r2SCAN gives Sc4In3N7 (space group I4/mmm) an electron effective mass m* of 0.34 m0.
r²SCAN+rVV10 gives KLiCrO<sub>4</sub> (space group No. 82) (+2% isotropic strain within the (001) plane) an electron effective mass m* of 3.94 m0.
Measurements on unstrained Si (phase not stated) find an electron mass of 0.19 m_e (smallest effective mass). GFN1-xTB (tight binding) predicts that open-framework elemental silicon (Si24) (space group No. 63) (ε = +1.6% along [001], all other strain components zero) (remark: doubtful: the result may have an error that comes from the set-up or the analysis) has an electron effective mass m* of 0.41 m0.
r²SCAN+D3(BJ)-ATM predicts that C<sub>6</sub>H<sub>4</sub>F<sub>4</sub>Br<sub>2</sub>P<sub>2</sub> (space group No. 2) has an electron effective mass m* of 2.70 m0.
r2SCAN gives In<sub>2</sub>Al<sub>3</sub>As<sub>3</sub>P<sub>2</sub> (space group No. 44) an electron effective mass m* of 0.24 m0.
SCAN+rVV10 predicts that XeC2O4F2 (space group C2/m) (at 3 GPa) has an electron effective mass m* of 1.97 m0.
TASK predicts that Al<sub>4</sub>GeO<sub>4</sub> (space group No. 36) has an electron effective mass m* of 0.37 m0.
HSEsol gives CsHgTlCl<sub>6</sub> (space group No. 149) an electron effective mass m* of 0.83 m0.
TASK gives C27H22N2O (space group P-1) (at 1 GPa) an electron effective mass m* of 2.72 m0.
r2SCAN predicts that AgAlGeO<sub>4</sub> (space group No. 82) (+2.4% biaxial strain parallel to (001), zero out-of-plane strain) has an electron effective mass m* of 0.48 m0.
LDA predicts that MgTl2CdF6 (space group P4/mmm) has an electron effective mass m* of 0.49 m0.
M11-L predicts that ordered Si<sub>0.5</sub>Ge<sub>0.5</sub> (space group No. 156) has an electron effective mass m* of 0.29 m0.
PBEsol gives CsGeS<sub>3</sub> (space group No. 2) an electron effective mass m* of 0.76 m0.
PBEsol gives Pb<sub>2</sub>HgZn<sub>2</sub>Te<sub>5</sub> (space group No. 160) (remark: doubtful: the gap is so narrow that the bands may be inverted) an electron effective mass m* of 0.38 m0.
PBEsol gives KAsS<sub>3</sub> (space group No. 71) an electron effective mass m* of 0.58 m0.
r2SCAN gives Ca<sub>3</sub>Bi<sub>3</sub>As<sub>2</sub>PS<sub>3</sub> (space group No. 8) an electron effective mass m* of 0.56 m0.
PBEsol gives K<sub>2</sub>PdS<sub>2</sub> (space group No. 36) an electron effective mass m* of 0.74 m0.
AK13 gives C<sub>17</sub>H<sub>22</sub>B<sub>10</sub> (space group No. 2) (external pressure of 0.5 GPa) (remark: doubtful) an electron effective mass m* of 8.27 m0.
SCAN gives potassium hexafluoroplatinate (K<sub>2</sub>PtF<sub>6</sub>) (space group No. 164) (remark: doubtful) an electron effective mass m* of 3.14 m0.
LDA predicts that NaCP (space group No. 8) (external pressure of 0.5 GPa) has an electron effective mass m* of 0.44 m0.
PBEsol gives CaSnTe<sub>2</sub> (space group No. 123) (remark: doubtful: the gap is so narrow that the bands may be inverted) an electron effective mass m* of 0.08 m0.
vdW-DF-cx gives SrAsH (space group No. 160) an electron effective mass m* of 0.34 m0.
HSE06 predicts that Sr3IrC3P2N (space group Pm) has an electron effective mass m* of 1.83 m0.
r²SCAN+rVV10 predicts that CrSiSe<sub>3</sub> (space group No. 148) has an electron effective mass m* of 0.51 m0.